We ran PBEsol on hexagonal B2Pt3Y (No. 191) and found that its C33 is 339.0 GPa, its C44 is 97.03 GPa, its orientationally averaged unscreened plasma frequency is 6.206 eV, its ωp (basal plane) is 4.629 eV, its unscreened plasma frequency along c is 8.526 eV and its orientationally averaged ρλ figure of merit is 8.967 10⁻¹⁶ Ω m².
When tetragonal Au2CaGe2 (No. 139) is calculated with PET-OMat-S (machine-learned potential) (remark: without LO-TO splitting), the highest phonon wavenumber at q = 0 (without LO–TO splitting) is 249 cm^-1.
When A15 Mo3Sn (Pm-3n) is calculated with PBEsol+DMFT, the largest lasting magnetic moment of any d shell in the paramagnetic regime is 0.095 Bohr magnetons, the max. instantaneous d moment is 1.768 Bohr magnetons and the quasiparticle mass enhancement is 1.120.
We ran PBEsol on tetragonal ordered Sr1.5Ca0.5Cu (No. 123) and found that its intrinsic resistivity at 300 K is 30.0 micro-ohm cm.
We ran PET-MAD-S 1.6 (machine-learned potential) on orthorhombic Br4Cs3Fr (No. 65) and found that its softest optical mode frequency at q = 0 (negative if unstable) is 18.19 cm^-1.
We ran HSE06 on MgCuPd2 (P4/mmm) and found that its softest optical mode frequency at q = 0 (negative if unstable) is 73.32 cm^-1.
We ran PET-MAD-S 1.6 (machine-learned potential) on RbCl2F (P4/mmm) (+1% uniaxial strain along [100]) (remark: without LO-TO splitting) and found that its highest phonon wavenumber at q = 0 (without LO–TO splitting) is 470 cm^-1.
When wolframite-type gallium tantalate (uniaxial strain ε = -1% along [100]) is calculated with r²SCAN, the softest optical mode frequency at q = 0 (negative if unstable) is 116.1 cm^-1, the mean electronic dielectric constant ε∞ is 4.623 and the n_avg (long-wavelength limit, mean over directions) is 2.150.
When monoclinic GaInPSb (No. 8) is calculated with r²SCAN, the density ρ is 5.161 g/cm³, the mean nearest-neighbour distance is 2.506 angstrom, the a-axis length is 14.14 angstrom, the b is 4.236 angstrom, the c-axis length is 7.357 angstrom and the β (conventional cell) is 99.95 degrees.
When Mn2Fe2Ni (I4mm) is calculated with PBEsol (remark: doubtful), the softest optical mode frequency at q = 0 (negative if unstable) is 121.8 cm^-1.
When trigonal CoGe2Hf2Pt (No. 156) is calculated with r²SCAN, the density ρ is 12.66 g/cm³, the mean nearest-neighbour distance is 2.550 angstrom, the a-axis length is 4.150 angstrom, the c-axis length is 6.650 angstrom and the average distance from the Pt site to its 7 nearest neighbors is 2.635 angstrom.
We ran r2SCAN+rVV10+SOC on tetragonal Ag2PSe4 (No. 121) and found that its ΔHf is -0.05 eV per atom.